Calculated properties

r2SCAN+rVV10 with HSE06 band edges gives the P3121 GaPO4(10-12)/I4/mmm Ca4Sb2O(001) heterojunction a hole barrier from the film into the substrate of -4.02 eV and an electron barrier from the substrate into the film of 1.33 eV.
r2SCAN+rVV10 with HSE06 band edges gives the Pnnm FeP2(010)/P-3m1 HfS2(0001) heterojunction a hole barrier from the film into the substrate of 0.179 eV and an electron barrier from the substrate into the film of -0.0524 eV.
r2SCAN+rVV10 with HSE06 band edges gives the P212121 KAs(001)/Pm-3m BaZrO3(100) heterojunction a hole barrier from the film into the substrate of 3.35 eV and an electron barrier from the substrate into the film of 0.0131 eV.
r2SCAN+rVV10 with HSE06 band edges predicts that the P42/mnm MgF2(101)/R3m InSe(0001) heterojunction has a hole barrier from the film into the substrate of -4.66 eV and an electron barrier from the substrate into the film of 3.85 eV.
r2SCAN+rVV10 with HSE06 band edges gives Fm-3m LiH(100) on R3m MoS2(0001) a hole barrier from the film into the substrate of 0.420 eV and an electron barrier from the substrate into the film of 2.97 eV.
r2SCAN+rVV10 with HSE06 band edges gives the F-43m GaAs(110)/R-3m RbLaS2(10-11) heterojunction a hole barrier from the film into the substrate of 1.45 eV and an electron barrier from the substrate into the film of -0.668 eV.
r2SCAN+rVV10 with HSE06 band edges predicts that the P63/mmc InSe(0001)/Immm CsO(011) heterojunction has a hole barrier from the film into the substrate of -0.782 eV and an electron barrier from the substrate into the film of -2.89 eV.
r2SCAN+rVV10 with HSE06 band edges predicts that the C2/m CuNbO3(110)/P41212 TeO2(101) heterojunction has a hole barrier from the film into the substrate of 1.08 eV and an electron barrier from the substrate into the film of -0.805 eV.
r2SCAN+rVV10 with HSE06 band edges predicts that P-43m Cu3TaSe4(110) on F-43m CdS(110) has a hole barrier from the film into the substrate of 1.28 eV and an electron barrier from the substrate into the film of 1.57 eV.
r2SCAN+rVV10 with HSE06 band edges predicts that Fm-3m MgS(100) on R-3 MnTiO3(0001) has a hole barrier from the film into the substrate of -0.0346 eV and an electron barrier from the substrate into the film of 0.444 eV.
r2SCAN+rVV10 with HSE06 band edges predicts that the Cmcm InVO4(011)/Pa-3 RuS2(100) heterojunction has a hole barrier from the film into the substrate of -2.19 eV and an electron barrier from the substrate into the film of 0.704 eV.
r2SCAN+rVV10 with HSE06 band edges gives the P31c Si3N4(10-10)/P-4m2 InGaSb2(100) [zincblende (110)] heterojunction a hole barrier from the film into the substrate of -1.97 eV and an electron barrier from the substrate into the film of 4.06 eV.
r2SCAN+rVV10 with HSE06 band edges predicts that the R-3m AgInO2(01-12)/Fm-3m CsH(100) heterojunction has a hole barrier from the film into the substrate of -0.370 eV and an electron barrier from the substrate into the film of -1.97 eV.
r2SCAN+rVV10 with HSE06 band edges gives the R-3m Sr3V2O8(01-12)/Pnma GdGaO3(001) heterojunction (remark: 4f levels left out) a hole barrier from the film into the substrate of -0.722 eV and an electron barrier from the substrate into the film of -1.31 eV.
r2SCAN+rVV10 with HSE06 band edges predicts that Fd-3m Lu2Ti2O7(110) on Pm-3m BaSnO3(110) has a hole barrier from the film into the substrate of -0.338 eV and an electron barrier from the substrate into the film of 1.35 eV.
r2SCAN+rVV10 with HSE06 band edges predicts that the Pnma CaH2(100)/R-3m SrNiF6(10-10) heterojunction has a hole barrier from the film into the substrate of 3.10 eV and an electron barrier from the substrate into the film of 3.39 eV.
r2SCAN+rVV10 with HSE06 band edges predicts that the R-3m Ca2Pt3O8(0001)/Fm-3m Rb2Te(111) heterojunction has a hole barrier from the film into the substrate of -0.532 eV and an electron barrier from the substrate into the film of -0.0911 eV.
r2SCAN+rVV10 with HSE06 band edges gives the Pnma GeSe(100)/P-4m2 CdZnTe2(100) [zincblende (110)] heterojunction, lattice match 2 a hole barrier from the film into the substrate of 0.546 eV and an electron barrier from the substrate into the film of 0.349 eV.
r2SCAN+rVV10 with HSE06 band edges gives Pmc21 ScAlN2(110) [wurtzite (10-10)] on Fm-3m HgF2(110), fit 2 a hole barrier from the film into the substrate of 1.75 eV and an electron barrier from the substrate into the film of 3.47 eV.
r2SCAN+rVV10 with HSE06 band edges predicts that Immm K2PtS2(011) on P3121 Se(10-10) has a hole barrier from the film into the substrate of 0.587 eV and an electron barrier from the substrate into the film of 1.42 eV.
r2SCAN+rVV10 with HSE06 band edges gives the I4/mmm KrF2(101)/Fm-3m CaO(100) heterojunction a hole barrier from the film into the substrate of -1.49 eV and an electron barrier from the substrate into the film of -2.16 eV.
r2SCAN+rVV10 with HSE06 band edges predicts that the Pm-3m BaZrO3(110)/F-43m ZnS(110) heterojunction has a hole barrier from the film into the substrate of -1.82 eV and an electron barrier from the substrate into the film of -0.546 eV.
r2SCAN+rVV10 with HSE06 band edges predicts that P-3m1 Nd2O2S(01-11) on P-4m2 AlGaAs2(100) [zincblende (110)], fit 2 (remark: 4f levels left out) has a hole barrier from the film into the substrate of -2.48 eV and an electron barrier from the substrate into the film of -0.338 eV.
r2SCAN+rVV10 with HSE06 band edges predicts that F-43m GaAs(110) on Imma NiFe2O4(100) [spinel (110)] has a hole barrier from the film into the substrate of 1.36 eV and an electron barrier from the substrate into the film of 0.157 eV.
r2SCAN+rVV10 with HSE06 band edges predicts that the P41212 TeO2(110)/Fm-3m CaF2(111) heterojunction has a hole barrier from the film into the substrate of 2.75 eV and an electron barrier from the substrate into the film of -2.62 eV.
r2SCAN+rVV10 with HSE06 band edges predicts that the Pnma Sr2Ge(001)/Fm-3m KH(100) heterojunction has a hole barrier from the film into the substrate of 3.64 eV and an electron barrier from the substrate into the film of -0.0818 eV.
r2SCAN+rVV10 with HSE06 band edges predicts that the Fm-3m K2Te(110)/F-43m LiAlGe(110) heterojunction, lattice match 2 has a hole barrier from the film into the substrate of -2.13 eV and an electron barrier from the substrate into the film of 0.328 eV.
r2SCAN+rVV10 with HSE06 band edges predicts that Imma Zn2SnO4(010) [spinel (110)] on F-43m InP(110) has a hole barrier from the film into the substrate of -1.48 eV and an electron barrier from the substrate into the film of -0.0509 eV.
r2SCAN+rVV10 with HSE06 band edges predicts that F-43m AgI(110) on P42/mnm SnO2(100) has a hole barrier from the film into the substrate of 2.43 eV and an electron barrier from the substrate into the film of 1.85 eV.
r2SCAN+rVV10 with HSE06 band edges gives P63/mmc WS2(0001) on I4/mmm Sr3Ti2O7(001), fit 2 a hole barrier from the film into the substrate of -0.0898 eV and an electron barrier from the substrate into the film of -2.04 eV.
r2SCAN+rVV10 with HSE06 band edges gives the Pnma YScO3(100)/P-43m Cu3VS4(110) heterojunction a hole barrier from the film into the substrate of -1.64 eV and an electron barrier from the substrate into the film of 2.66 eV.
r2SCAN+rVV10 with HSE06 band edges predicts that P4/nmm PrOCl(001) on F-43m GaAs(100) (remark: 4f levels left out) has a hole barrier from the film into the substrate of -3.20 eV and an electron barrier from the substrate into the film of 1.39 eV.